Q: What does r2SCAN+rVV10 give for BaPbF6 [R-3]?
A: The rigidity modulus is 27 GPa and the Young modulus is 68 GPa.

Task: estimate the r2SCAN result for CaAu6Si2 [I4/mmm].
Answer: rigidity modulus 24 GPa and Young modulus 68 GPa

Q: What does r2SCAN give for Re3PdSi4 [R3]?
A: The rigidity modulus is 92 GPa and the Young modulus is 243 GPa.

Task: estimate the r2SCAN result for HfCo3B [Pm-3m].
Answer: rigidity modulus 108 GPa and Young modulus 276 GPa

Task: estimate the PBE result for CoB [P2_13].
Answer: rigidity modulus 122 GPa and Young modulus 320 GPa

Q: What does r2SCAN give for ScReB4 [Cmmm]?
A: The rigidity modulus is 190 GPa and the Young modulus is 455 GPa.

Q: What does r2SCAN give for YAu8 [P-31m]?
A: The rigidity modulus is 13 GPa and the Young modulus is 36 GPa.

Q: What does r2SCAN give for AgSnSe2 [R-3m]?
A: The rigidity modulus is 28 GPa and the Young modulus is 73 GPa.

Q: What does r2SCAN+rVV10 give for LaPtSb [P6_3mc]?
A: The rigidity modulus is 37 GPa and the Young modulus is 100 GPa.

Q: What does r2SCAN give for BeCN2 [Pna2_1]?
A: The rigidity modulus is 309 GPa and the Young modulus is 705 GPa.

Task: estimate the r2SCAN result for GdZn3 [Pm-3m].
Answer: rigidity modulus 33 GPa and Young modulus 85 GPa

Q: What does PBE give for Ti3Si4Sb2 [Cmcm]?
A: The rigidity modulus is 98 GPa and the Young modulus is 229 GPa.

Task: estimate the r2SCAN result for CrNi3B4 [Pm].
Answer: rigidity modulus 143 GPa and Young modulus 367 GPa

Q: What does r2SCAN give for TiFe2P2 [Pnma]?
A: The rigidity modulus is 130 GPa and the Young modulus is 325 GPa.

Q: What does r2SCAN give for YCoC2 [Amm2]?
A: The rigidity modulus is 103 GPa and the Young modulus is 258 GPa.

Task: estimate the r2SCAN+rVV10 result for Pd2AgTe [Fm-3m].
Answer: rigidity modulus 26 GPa and Young modulus 73 GPa

Task: estimate the r2SCAN result for Pd2AuZn [P4/mmm].
Answer: rigidity modulus 46 GPa and Young modulus 127 GPa

Task: estimate the r2SCAN result for TiNi2Si2 [I4/mmm].
Answer: rigidity modulus 71 GPa and Young modulus 188 GPa

Q: What does r2SCAN give for La2GdNi6 [I41/amd]?
A: The rigidity modulus is 35.1 GPa and the Young modulus is 96 GPa.

Q: What does r2SCAN+U give for Rb2MgMnF6 [P4/mmm]?
A: The rigidity modulus is 40.9 GPa and the Young modulus is 103 GPa.

Q: What does r2SCAN give for tetragonal Pt2Si (no spin)?
A: The rigidity modulus is 75 GPa and the Young modulus is 203 GPa.

Q: What does r2SCAN give for LiCo2As2 [I4/mmm]?
A: The rigidity modulus is 34 GPa and the Young modulus is 90 GPa.

Q: What does r2SCAN+rVV10 give for Ba2ZnSb2 [Ibam]?
A: The rigidity modulus is 20 GPa and the Young modulus is 50 GPa.

Task: estimate the r2SCAN+rVV10 result for TlNO3 [Pnma].
Answer: rigidity modulus 9 GPa and Young modulus 23 GPa

Q: What does r2SCAN+rVV10 give for BaGaAlTe4 [P4/nbm]?
A: The rigidity modulus is 16 GPa and the Young modulus is 39 GPa.

Q: What does r2SCAN give for D022 VPt3 [I4/mmm]?
A: The rigidity modulus is 118 GPa and the Young modulus is 308 GPa.

Q: What does r2SCAN give for Sc3Pd3GeAs2 [P-62m]?
A: The rigidity modulus is 55 GPa and the Young modulus is 145 GPa.

Task: estimate the r2SCAN result for Pd8In2Se [P4/mmm].
Answer: rigidity modulus 51 GPa and Young modulus 138 GPa

Task: estimate the r2SCAN+rVV10 result for Ag2TiSe3 [Cmc2_1].
Answer: rigidity modulus 12 GPa and Young modulus 31 GPa

Q: What does r2SCAN give for EuPb3 [Pm-3m]?
A: The rigidity modulus is 23.3 GPa and the Young modulus is 59 GPa.

Q: What does r2SCAN+rVV10 give for PbMgMn2O6 [R-3]?
A: The rigidity modulus is 44 GPa and the Young modulus is 106 GPa.

Task: estimate the PBE result for Li3HS [Pm-3m].
Answer: rigidity modulus 45 GPa and Young modulus 100 GPa